Calculated properties

With hybrid DFT (HSE06), we obtain for B on N's site in BN in F-43m (charge +1, spin 1/2, about Cs symmetry, nucleus: B with 4 N at 1.55 to 1.57 Å, 4.0 Å from the atom with the most spin, mean of 2 alike) (remark: the ground state is unsure) a ¹¹B nuclear quadrupole coupling eQV_zz/h of 0.32 MHz, a η_EFG of 0.49, a local spin population from Voronoi analysis of 0.012 electrons, a l = 0 projected spin population in the atom's PAW sphere of 0.002 electrons and a p contribution to the site's PAW-sphere spin magnetisation of 0.009 electrons. Calculations on the ligand transfer O* + Hacac → O-H* + acac*, which hands acac to a top La atom (originally bonded to 6 O) on La₂O₃(0001) (hexagonal, bare surface) (1.20 nm² slab cell) with r2SCAN+rVV10 yield a length of the newly formed O-La bond in the product of 2.50 Å and a length of the newly formed H-O bond in the product of 0.97 Å. With hybrid DFT (HSE06), we obtain for substitutional vanadium on the Al site in alpha-aluminum oxide (charge state 0, 2 unpaired spins) a smallest eigenvalue of the on-site force-constant matrix of V of 24.5 eV/Å², an on-site force constant of V along the intermediate principal axis of 28.2 eV/Å² and a V self-force constant along the stiffest principal axis of 28.2 eV/Å². With DFT (r2SCAN), we obtain for an O vacancy adjacent to substitutional N on the O site (VO–NO) in monoclinic hafnia in P2₁/c (first O site 4-coordinate by Hf, mean 2.20 Å, second O site 3-coordinate by Hf, mean 2.08 Å, spin-only moments 1 μB (charge 0) and 0 μB (charge -1), charge -1 in a higher-lying local minimum) (remark: the host also self-traps holes; such values missed their lab check) an emission FWHM at 0 K for hole capture in charge state -1 of 0.47 eV. Calculations on substitutional Ni on the Ti site (NiTi) in anatase titania (charge -2, spin 1, about D2d symmetry, nucleus: Ti with 6 O at 1.83 to 2.00 Å, 3.74 Å from the atom with the most spin, mean of 4 alike) with DD-PBE0 on HSE06 geometries (remark: hardly checked against measurements for such a metal) yield a ⁴⁷Ti Fermi contact term a_iso of -0.34 MHz and a dipolar hyperfine constant T for ⁴⁷Ti (A∥ = a_iso + 2T) of -0.21 MHz. With transition-state theory on HSE06-D3(BJ)//r2SCAN+rVV10 with a CCSD(T) cluster correction, we obtain for the reaction O-SiH(NMe2)2* + H2O → O-Si(NMe2)2(OH)* + H2 (co-reactant's ligand exchange; following O-H* + SiH(NMe2)3 → O-SiH(NMe2)2* + HNMe2; the grafted Si is bonded to one O of the surface) on low-cristobalite SiO₂(101) carrying 4.9 single (Q³) SiOH groups per 100 Å² (A_cell = 1.63 nm²) (remark: r2SCAN+rVV10 missed its lab check on barriers; a higher saddle may lie on the way) a log10 reaction rate (s⁻¹ per free site, from the gas, 1 Torr, 100 °C) of -15.9, a log10 reaction rate (s⁻¹ per free site, from the gas, 1 Torr, 200 °C) of -12.3, a log10 reaction rate (s⁻¹ per free site, from the gas, 1 Torr, 300 °C) of -9.9, a log10 reaction rate (s⁻¹ per free site, from the gas, 1 Torr, 400 °C) of -8.2, a common logarithm of the rate coefficient in s⁻¹ for reaction from the adsorbed state at T = 100 °C of -13.4 and a common logarithm of the rate coefficient in s⁻¹ for reaction from the adsorbed state at T = 200 °C of -8.1. With r2SCAN+rVV10, we obtain for a shorted capacitor of wurtzite Al0.86B0.14N (0001) between MoSi2(110) electrodes (8 cation planes thick, ordered alloy with zigzag chains of the rarer cation, tetragonal MoSi2 strained to fit the film, abrupt single-domain model, planes counted from the interface that the polarization points away from) (remark: not checked against measurements; an electrode reconstructed) an average cation charge from Bader analysis in cation layer 7 of 2.36 e and an average cation charge from Bader analysis in cation layer 8 of 2.22 e. With RPBE//rev-vdW-DF2, we obtain for the reaction AlH(CH3)2* → AlH(CH3)* + CH3* on Al/Cu-terminated θ-CuAl2(101) (remark: this method puts whole depositions too far uphill) a ΔE_rxn (species adsorbed separately) of -0.04 eV. Calculations on a CuInP2S6-type monolayer of AgScP2Se6 (relaxed from a polar start, dipole pointing up) with r2SCAN+rVV10 (remark: not checked against measurements; it has no polar well) yield a smallest Ag-Se separation for Ag atoms having 6 neighbors of 2.89 Å, a longest Ag–Se bond length (6-fold coordinated Ag) of 2.90 Å and a Sc–Se interatomic distance around Sc with 6 nearest neighbours of 2.72 Å. Calculations on the adsorbed product of the step SiMe3(NMe2) → SiMe3* + NMe2* on uncovered (111) face of gold (θ = 0.86 nm⁻²) with r2SCAN on r2SCAN+rVV10 geometries (remark: the real surface's full reconstruction is left out; the product may have lower forms) yield a Φ (with adsorbate) of 4.28 eV. With HSE06 ΔSCF, we obtain for an O atom (bonded to 1 Si at 1.63 Å and 2 In at 2.10 to 2.47 Å; 2.9 Å from the defect's centre; 1.5 Å into the amorphous InGaZnO4 from the interface) at an O vacancy with added N (charge 0; spin moment 1 μB; 1.3 Å into the amorphous InGaZnO4 from the interface) in a stack of amorphous SiO2 on amorphous InGaZnO4 (remark: atoms' shifts narrowly missed their lab check; one small model of the interface; the mean of any spin-split line) an EB(O 1s, with defect) − EB(O 1s, same atom without defect) of -0.25 eV. With RPBE//rev-vdW-DF2, we obtain for Si₂H₆(ads) → SiH₃SiH₂(ads) + H(ads) on Mo(110) at a F precoverage of 7.1 nm⁻² (slab cell with a surface area of 1.12 nm²) (remark: the layer rearranges into a higher form than its reference, and a lower one may exist) a transition-state energy referenced to the vapor-phase reactant of -1.99 eV. Calculations on dissociation of adsorbed CH₃N(CH₃)CH₂CH₂NCH₃ into CH₃N(CH₃)CH₂CH₂NCH₂* and H* on Al-terminated NiAl(100) with optB88-vdW//rev-vdW-DF2 (remark: not checked against measurements) yield a ΔE_rxn (species adsorbed separately) of -0.50 eV. Calculations on antipolar orthorhombic (Pbca) HfO2 with Ho on 6.25% of the cation sites and compensating vacancies on 1.56% of the O sites (stress-free, one quasi-random Hf30Ho2O63 cell) with r2SCAN+rVV10 yield a Q_Bader(Ho), mean of 2.21 e, a Q_Bader(Hf), mean of 2.73 e and a Q_Bader(O), mean of -1.37 e. Calculations on the etch step (*N)2(*NH)Hf(NH2) + HF(g) → (*N)2(*NH)HfF + NH3(g) (HF replacing NH2; Hf in place of the reacting Si atom; the site also has a dative bond to *NH) on β-Si₃N₄(0001) with 6.0 × 10¹⁴ NH₂/cm² and 6.0 × 10¹⁴ NH/cm² (A_cell = 1.50 nm²) with rev-vdW-DF2//r2SCAN+rVV10 (remark: not checked against measurements) yield a ΔE (separated reactants → separated products) of -1.34 eV, an energy of the adsorbed products relative to the separated reactants of -1.76 eV and an energy required to desorb the volatile reaction product of 0.41 eV. With hybrid DFT (HSE06), we obtain for a substitutional Te impurity adjacent to a substitutional Al impurity (TeSi–AlSi) in diamond cubic silicon in Fd3̄m (charge 0, spin 1/2, about C3v symmetry, nucleus: Si with 3 Si at 2.34 Å and 1 Te at 2.62 Å, with the most spin, mean of 3 alike) (remark: the cell is far too small for this state; the isotropic part lacks core polarization) a weakest principal silicon-29 hyperfine coupling of -2.97 MHz, an intermediate-magnitude principal value of the ²⁹Si hyperfine tensor of -3.14 MHz and a ²⁹Si HF tensor principal value Aii (largest in magnitude) of -29.2 MHz. Calculations on N₂O* → NO* + N* on Ru(0001) with 3.1 nm⁻² of preadsorbed N,N'-dimethylacetamidinate (1.59 nm² cell, Me-amd: N,N'-dimethylacetamidinate) with RPBE//rev-vdW-DF2 (remark: the layer rearranges into a higher form than its reference, and a lower one may exist; the top lies below the separated reactants or products) yield a reverse activation energy relative to the separately adsorbed products of 2.19 eV. Calculations on a N interstitial adjacent to substitutional Sc on the Ga site (Nᵢ–Sc_{Ga}) in α-gallium(III) nitride (charge 0, spin 1/2, about C1 symmetry, nucleus: Ga with 4 N at 1.91 to 1.95 Å, 2.54 Å from the atom with the most spin) with r2SCAN on HSE06 geometries (remark: the isotropic part lacks core polarization; in a test radical the isotropic part was over 25% off the all-electron value) yield an isotropic hyperfine parameter a(⁶⁹Ga) of 189 MHz and an axial hyperfine coupling constant b of ⁶⁹Ga (with A∥ = a + 2b) of 18.5 MHz. With HISS, we obtain for substitutional Na on the In site (NaIn) in cubic indium(III) oxide (on In bonded to 6 O at 2.18 Å on average, magnetization 1 μB per cell at charge -1 and 0 μB per cell at charge -2) (remark: one charge is never the lowest (negative U); the host also self-traps holes; from an extrapolated curve; such barriers missed their lab check, and real ones can be far lower) a classical barrier to hole trapping by the defect in charge state -2, from configuration-coordinate curves of 0.08 eV. Calculations on a Ga atom (neighbours O at 1.84, 1.86, 1.86 and 1.86 Å; nearest metal Ga at 2.75 Å; 4.21 Å from the defect) at an O vacancy with one H 2.3 Å away (charge 0; as H on metal; the missing O was bonded to 3 Ga; the metals nearest to the vacant site are Ga at 1.6 Å, Ga at 1.7 Å, Ga at 1.9 Å, Zn at 3.2 Å and Ga at 3.3 Å) in amorphous gallium-zinc oxide (5:1 Ga:Zn) with LAK on r2SCAN geometries (remark: not checked against measurements; a learned potential made the glass; the isotropic part lacks core polarization; this form is never the stable one in HSE06) yield an isotropic hyperfine parameter for ⁶⁹Ga of 63.4 MHz, a gallium-69 principal hyperfine value of least magnitude of 61.1 MHz, a ⁶⁹Ga HFC tensor principal value of intermediate magnitude of 61.2 MHz and a principal ⁶⁹Ga hyperfine coupling constant of largest magnitude of 67.7 MHz. With hybrid DFT (HSE06), we obtain for substitutional O on the As site adjacent to a Ga-on-As antisite (OAs–GaAs) in zinc-blende gallium(III) arsenide in F4̄3m (0 charge state, S = 1/2, symmetry close to C1) a total net spin on arsenic atoms of 0.36 electrons, a total net spin on gallium atoms of 0.64 electrons and a total net spin on oxygen atoms of 0.00 electrons. With HSE06 on r2SCAN geometries, we obtain for an O atom (bonded to 1 In, 1 Ga and 2 Zn; 2.97 Å from the defect) at interstitial H (charge +1; as a hydroxyl; nearest metals Zn at 2.3 Å, Zn at 2.5 Å, Zn at 2.8 Å, Ga at 3.1 Å and Zn at 3.1 Å) in amorphous In-Ga-Zn oxide (In:Ga:Zn = 3:1:2) (remark: such values missed their lab check; a learned potential made the glass; the sign means little, as η is near 1) a ¹⁷O quadrupole coupling C_Q (eQV_zz/h) of 3.12 MHz. Calculations on the protonolysis reaction ZrCl₄(g) + HBr(g) → ZrBrCl₃(g) + HCl(g) with CCSD(T)//ωB97X-D3(BJ) (remark: the same calculation in ωB97M-V missed its lab check on transition metals' reaction enthalpies) yield a ΔH_rxn at 298 K of -1.9 kJ mol⁻¹. With r2SCAN+rVV10//rev-vdW-DF2, we obtain for SiI₂N(CH₃)₂* dissociation into SiIN(CH₃)₂* + I* on ScSi(010) (Sc/Si termination, c < a < b setting) (remark: the same calculation in rev-vdW-DF2 missed its lab check; the saddle is mainly another motion than the bond's breaking; a reactant or product has no intact minimum) a reaction barrier measured from the adsorbed reactant of 0.05 eV.